Within vdW-DF, a neutral Ca vacancy defect (v_Ca) (next to 1 As, 3 Br and 2 P) in Ca₄PAsBr₂ (No. 10) (supercell size: 32 atoms) is found to have a calculated largest energy gap near the Fermi level of 1.520 eV and a calculated energy gap between occupied and unoccupied states of 0.111 eV.

Bismuth incorporated on the arsenic sublattice in cadmium diarsenide (I4$_1$22) (25% Bi-doped) was studied in hybrid DFT (HSE06), where its calculated largest energy gap near the Fermi level equals 0.582 eV and its calculated energy gap between occupied and unoccupied states equals 0.582 eV. Measurements on undoped CdAs2 (tetragonal, I4122) find a band gap of 1.0 eV.

Within HISS, a neutral titanium antisite on the indium site in In$_3$S$_8$TiY$_3$ (R-3m) (30 atoms/cell) (remark: doubtful: the moment doesn't fit the electron count, so bands are partly filled on this k-mesh) is found to have a calculated largest energy gap near the Fermi level of 0.805 eV, a calculated energy gap between occupied and unoccupied states of 0.000 eV, a M$_{tot}$ per cell of 3.25 μB and a maximum site-projected spin moment of 1.772 μB.

A N atom occupying an O lattice site (N_O) (site 4 of 4) in Na₄CoO₄ (sodium cobalt oxide) (No. 2) (site fraction 1/16) was studied in hybrid DFT (HSE06) (remark: not the ground state; doubtful: two programs disagree under PBEsol), where its calculated largest energy gap near the Fermi level equals 2.387 eV and its M$_{tot}$ per cell equals 19 μB.

Within hybrid DFT (HSE06), Rb4Au2SbBi (Amm2) is found to have a calculated largest energy gap near the Fermi level of 1.605 eV and a calculated energy gap between occupied and unoccupied states of 1.605 eV.

Within hybrid DFT (HSE06), gold monochloride (I4$_1$/amd) is found to have a calculated largest energy gap near the Fermi level of 2.608 eV and a calculated energy gap between occupied and unoccupied states of 2.608 eV.

Within DD-RSH-CAM, a neutral aluminum antisite on the indium site (site 1 of 3) in ordered Sc$_{0.5}$In$_{0.375}$Al$_{0.125}$N (Pm) (32 atoms/cell) is found to have a calculated largest energy gap near the Fermi level of 2.565 eV and a calculated energy gap between occupied and unoccupied states of 2.565 eV.

Germanium incorporated on the arsenic sublattice (next to 4 Al) in ordered In$_{0.25}$Al$_{0.75}$As$_{0.5}$Sb$_{0.5}$ (P3m1) (sublattice concentration 1/8) was studied in hybrid DFT (HSE06), where its calculated largest energy gap near the Fermi level equals 0.803 eV and its calculated energy gap between occupied and unoccupied states equals 0.000 eV.

Vanadium incorporated on the zirconium sublattice (site 2 of 2) in O$_{12}$Y$_4$Zr$_3$ (P-1) (sublattice concentration 1/6) was studied in HISS, where its calculated largest energy gap near the Fermi level equals 4.429 eV, its calculated energy gap between occupied and unoccupied states equals 4.429 eV, its M$_{tot}$ per cell equals 1 μB and its maximum site-projected spin moment equals 0.835 μB.

Oxygen incorporated on the nitrogen sublattice (next to 1 N) in BaN$_3$W (C2/m) (sublattice concentration 1/18) was studied in hybrid DFT (HSE06), where its calculated largest energy gap near the Fermi level equals 1.008 eV and its calculated energy gap between occupied and unoccupied states equals 0.000 eV.

Within HSEsol, As substituting for C (next to 3 H) in H6NC2OCl (P21/m) (1 in 8) is found to have a calculated largest energy gap near the Fermi level of 3.485 eV, a calculated energy gap between occupied and unoccupied states of 1.901 eV, a M$_{tot}$ per cell of 1 μB and a maximum site-projected spin moment of 0.279 μB.

2H-CuO$_2$Sc was studied in evGW0@PBEsol, where its calculated largest energy gap near the Fermi level equals 3.875 eV and its calculated energy gap between occupied and unoccupied states equals 3.875 eV. As measured, CuO2Sc (phase not stated) has an optical gap of 3.3 eV.